Simulation summary

r²SCAN gives Sc3AgN in Pm-3m a minimum site-exchange energy of two unlike atoms of 3.55 eV.
r²SCAN gives a V_O^{×} center in CdZn(CO3)2 in R-3 (μ_O at the O-rich limit) a defect formation energy of 4.6 eV.
r2SCAN+rVV10 gives the TiAs (10-10) surface in P63/mmc a surface energy per unit area of 1.4 J m-2.
r²SCAN predicts that the (0001) surface of LiTaO2 in P63/mmc has a NH3 adsorption energy at a metal or metalloid cation site of -0.61 eV.
r²SCAN gives Ho8Cr7MoO32 in I222 (remark: 4f moments left out) a total magnetic moment per atom of 0.2 μB per atom.
r2SCAN+rVV10 predicts that TbBiSe3 in R3m has a shear modulus of elasticity of 20 GPa and a modulus of elasticity in tension of 51 GPa.
PBEsol+U+V predicts that CrGeSbO6 in P42nm (element: Cr) has a mean linear-response U of 6.70 eV, a mean linear-response V (metal–ligand) of 1.18 eV and a fraction of d character at the top of the valence band in PBEsol+U+V of 0.00 %.
HSE predicts that Na2Zn2Mo2O9 in P-3c1 has a calculated bandgap energy of 3.8 eV.
r²SCAN gives Ba4Pd4Si4H in R3 (treated as non-magnetic) an E_form of -0.7 eV per atom.
r²SCAN gives Hf2C in R-3m (treated as non-magnetic) a V/N of 16 Å^3/atom.
G0W0 with the Bethe-Salpeter equation (from r2SCAN) gives AuSbSO2F6 in P21/c a calculated optical gap E_opt from G_0W_0 plus the Bethe-Salpeter equation of 2.72 eV, a lowest G₀W₀-BSE excitation energy at Q = 0 of 2.73 eV and a calculated E_b of the optical-gap exciton of 1.96 eV.
r2SCAN+rVV10 gives Ca2Cl3F in C2/m a volumetric mass density of 2.49 g/cm3, an E_hull (compound itself excluded from the hull) of 74 meV atom⁻¹ and an atomization energy per atom of 4.66 eV per atom.
r²SCAN predicts that Sr4V3O10 in I4/mmm has an elongation of the Wulff shape of 1, an equilibrium morphology flatness of 1.47, a surface area fraction of the dominant form on the equilibrium crystal shape of 42 %, a surface energy weighted by Wulff facet area fractions of 0.987 J m-2, a ΔE_f (5 nm particle) of -2.941 eV per atom and a degree of sphericity of the equilibrium crystal habit of 0.86.
r²SCAN predicts that Cu8N in Fm-3m has a total magnetic moment per atom of 0.0 μB per atom.
r2SCAN+rVV10 predicts that Sc2Zr3N4 in C2/m has a γ (most stable face and termination) of 1.75 J m-2 and a work function of the most stable termination of the lowest-energy surface of 2.74 eV.
r²SCAN gives the Ag2CuAsSe4 (110) surface in I-4 a surface energy per unit area of 0.3 J m-2.